{"compound": "orthorhombic ordered Cd0.5Zn0.5S", "space_group": "No. 33", "method": "Stillinger-Weber (force field)", "average volume per atom [A^3/atom]": 22.2}